Simulation summary

Sr₂AuGe in P4/mmm
functional: r2SCAN meta-GGA
VLT (10 nm film): 48 %
width of the photon-energy range with hyperbolic dispersion: 0.00 eV
mean interband ε″ (800–2500 nm): 28

Y₈P₃OS₄ in R-3m
functional: r2SCAN meta-GGA
VLT (10 nm film): 85 %
width of the photon-energy range with hyperbolic dispersion: 0.00 eV
mean interband ε″ (800–2500 nm): 9.6

CuTe in P-3m1
functional: r²SCAN+rVV10
VLT (10 nm film): 71 %
width of the photon-energy range with hyperbolic dispersion: 0.55 eV
mean interband ε″ (800–2500 nm): 18

SrAu in Cmcm
functional: r2SCAN meta-GGA
VLT (10 nm film): 57 %
width of the photon-energy range with hyperbolic dispersion: 0.00 eV
mean interband ε″ (800–2500 nm): 22

Y₃As₂Te in P-3m1
functional: r²SCAN+rVV10
VLT (10 nm film): 58 %
width of the photon-energy range with hyperbolic dispersion: 0.30 eV
mean interband ε″ (800–2500 nm): 8.5

Mg₂ScHf₃N₆ in C2/m
functional: r2SCAN meta-GGA
VLT (10 nm film): 93 %
width of the photon-energy range with hyperbolic dispersion: 0.00 eV
mean interband ε″ (800–2500 nm): 0.68

ZnSc4N3 in P63/mmc
functional: r2SCAN meta-GGA
VLT (10 nm film): 63 %
width of the photon-energy range with hyperbolic dispersion: 0.00 eV
mean interband ε″ (800–2500 nm): 21

BaHf3N4 in P63/mmc
functional: r2SCAN meta-GGA
VLT (10 nm film): 84 %
width of the photon-energy range with hyperbolic dispersion: 0.00 eV
mean interband ε″ (800–2500 nm): 16